Computed values

| formula | space group | system | functional | remark | result |
|---|---|---|---|---|---|
| P42/mnm phase of SnO2 containing 1.1×10²¹ tantalum atoms per cm³ in place of 4.17% of its tin atoms | - | periodic dopants in the neutral charge state, lattice vectors of the r2SCAN-relaxed undoped host | DFT-r2SCAN | not checked against measurements | mean linear strain ε_lin if the fixed-cell constraint were released 0.205 %; stress-free strain along c 0.189 %; stress-free strain perpendicular to c 0.213 %; (Δa/a)/N_dopant 1.79 Å3; calculated lattice-strain contribution to the doping-induced band gap change -0.071 eV |
| the gas-phase dissociation HfCp(OMe)⁻ → HfCp + OCH3⁻ | - | - | ωB97M-V//ωB97X-D3(BJ) | not checked against measurements | dissociation energy at 0 K 4.00 eV |
| niobium disilicide | P6_222 | Al incorporated on the Si sublattice (Al_{Si}) | DFT-r2SCAN | not checked against measurements | formation energy relative to the most stable Al site in the extreme Nb-rich limit, where a native defect has zero formation energy 0.00 eV; formation energy relative to the most stable Al site in the extreme Si-rich limit, where a native defect has zero formation energy 1.70 eV; formation energy relative to the most stable Al site, at the midpoint of the chemical potential range 0.00 eV |
| intergranular diffusion of Te along the Σ9 (221)[1-10] symmetric tilt boundary in fcc Ag | - | - | DFT-r2SCAN | this method missed its lab check | total activation energy for diffusion along [1-10] 0.56 eV; total activation energy for diffusion along [11-4] 0.64 eV |
| the transition state of the gas-phase addition CrO2Cl2 + H2O → CrO(OH)2Cl2 | - | singlet path | ωB97X-D3(BJ) | - | imaginary frequency magnitude 1330 cm^-1; Hirshfeld fragment charge (first reactant) -0.02 e |
| InGaZnO4 quenched into the amorphous state at 3 K ps⁻¹ | - | O vacancy (charge +1; the missing O was bonded to 2 In, 1 Ga and 1 Zn; nearest metals Zn at 1.8 Å, In at 2.0 Å, Ga at 2.1 Å, In at 3.1 Å and Ga at 3.6 Å) | LAK on r²SCAN geometries | not checked against measurements; a learned potential made the glass; it may ionize in a larger cell; this form is never the stable one in HSE06 | RMS field spread σ_B of the whole In, Ga and H EPR hyperfine pattern about its center of gravity 252.3 mT; square root of the second central moment of the full EPR spectrum due to In, Ga and H hyperfine interactions without the nucleus contributing most 13.4 mT; effective fraction of the ~170-atom cell over which the spin is delocalised (participation ratio) 0.055 |
| an isolated pair of neutral Sc and Zn atoms | - | lowest electronic state found, relative to the separate atoms | scalar-relativistic LDA | not checked against measurements | interaction potential at an internuclear distance of 0.5 Å 1126.6 eV; interaction potential at an internuclear distance of 0.6 Å 591.5 eV; interaction potential at an internuclear distance of 0.7 Å 336.8 eV; interaction potential at an internuclear distance of 0.8 Å 205.6 eV; interaction potential at an internuclear distance of 0.9 Å 130.7 eV; interaction potential at an internuclear distance of 1 Å 84.15 eV |
| gaseous RhCl(CO) | - | - | PBE0-D3(BJ)//ωB97X-D3(BJ) | the singlet is spin-contaminated, so the true gap may be twice this | energy of the singlet state with respect to the triplet state 21.6 kJ mol⁻¹ |
| β-gallium oxide | - | H-N pair (H_{i}–N_{O}), charge 0, at a 3-fold site of O, Cs symmetry, local vibrational mode: the 2nd highest of 3, a bend or wag of H across its bond to N | DFT-r2SCAN | - | Δω_harm (H→D at the defect) -319.1 cm^-1; harmonic H/D frequency ratio with the defect's H replaced by D 1.353; ν_harm(¹⁵N) − ν_harm(¹⁴N) for isotopic substitution of the defect N -1.9 cm^-1 |
| missing oxygen atom in amorphous In-Ga oxide with an In-to-Ga atomic ratio of 2:1 | - | number of atoms: 180, sample index: 8 | HSE06 + transition-state theory with r²SCAN prefactors | a learned potential made the glass; not checked against measurements; the highest saddle's energy is only estimated | defect diffusivity at 100 °C in charge state +2, as log10(D in cm²/s) -17.5; defect diffusivity at 200 °C in charge state +2, as log10(D in cm²/s) -14.1; defect diffusivity at 300 °C in charge state +2, as log10(D in cm²/s) -11.9; defect diffusivity at 400 °C in charge state +2, as log10(D in cm²/s) -10.4 |
| InAs (F-43m) with Te on 6.25% of the As sites (1.1×10²¹ cm⁻³) | - | periodic array of neutral dopants, at the undoped r2SCAN+rVV10 lattice, no spin-orbit coupling | LAK on r²SCAN geometries | the same calculation in HSE06 missed its lab check; the sampled k-points may miss some valleys | Fermi level position above the VBM 1.933 eV; blue shift of the absorption edge 1.451 eV; optical effective mass of the conduction electrons 0.270 m_0; Drude plasma frequency 2.38 eV |
| oxidation of the Si-Si bond in the silicon cluster model SiF3-SiH3 by H2O2 in aqueous solution | - | 3 extra explicit H2O, [etchant] = 1 M, multistep oxidation pathway | ωB97M-V/SMD//B3LYP-D4 | this method missed its lab check | electronic complexation energy (reactant complex minus separated reactants) -27.0 kJ mol⁻¹; electronic energy of TS1 (Si–O bond formation) relative to the isolated reactants -21.0 kJ mol⁻¹; first-intermediate (adduct) electronic energy relative to the free reactants -22.2 kJ mol⁻¹; electronic energy of the second transition state (hydrogen transfer) with respect to the isolated reactants -21.0 kJ mol⁻¹; electronic energy of the second intermediate (adduct) relative to the isolated reactants -25.1 kJ mol⁻¹; electronic energy of the third transition state relative to the separated reactants (Si-O forms, Si-Si breaks, O-O breaks and H transfer) 6.0 kJ/mol |
| H/Si0.5Ge0.5(100)-(2×1) with two H per dimer, one on each atom | - | C atom (in C2H5; bonded to 2 H and C, and to Si of the surface) of reacted C2H4 (turned into C2H5 (with H from the slab, on Si)), at a coverage of 0.82/nm² | HSE06 ΔSCF on r²SCAN+rVV10 geometries | one random arrangement of the alloy; other products may be lower | C 1s binding energy (referenced to the vacuum level of the adsorbate-free surface, calibrated to one measured line) 288.79 eV |
| freestanding (11-20)-oriented film of wurtzite AlN (P63mc, 10 cation layers thick) | - | bare slab subjected to a biaxial strain of -2% | r²SCAN on r²SCAN+rVV10 geometries | not checked against measurements | surface energy σ (mean of both faces, relative to the equally strained crystal) 2.66 J/m²; energy relative to the bulk wurtzite (P63mc) phase without strain 451.0 meV per cation; energy of the equally strained crystal that it was cut from relative to the bulk wurtzite (P63mc) phase without strain 24.7 meV per cation; absolute vacuum-level difference between the two surfaces 0.00 eV |
| SiMe3Cl adsorbed on Si(100)-(2×1), with one Cl on each dimer atom | - | coverage 0.85 per nm², intact | RPA@PBEsol//r²SCAN+rVV10 | not checked against measurements | E_ads (negative for stable adsorption) -0.24 eV |
| α-cristobalite SiO2(101) with 4.9 single silanols per nm² | - | reaction Hf-O-H* + AlMe3 → Hf-O-AlMe2* + CH4 (next cycle's ligand exchange; following O-H* + HfCl4 → O-HfCl3* + HCl and then O-HfCl3* + H2O → O-HfCl2(OH)* + HCl and then O-HfCl2(OH)* + H2O → O-HfCl(OH)2* + HCl and then O-HfCl(OH)2* + H2O → O-Hf(OH)3* + HCl; the grafted Hf is bonded to one O and one OH of the surface), 1.63 nm² cell | RPBE//r²SCAN+rVV10 | r2SCAN+rVV10 missed its lab check on barriers | activation energy from the adsorbed state 0.62 eV; TS energy vs. separated reactants 0.14 eV; E_b,rev referenced to the adsorbed products 1.60 eV; overall energy barrier including desorption (largest rise from any state to a later one) 0.70 eV |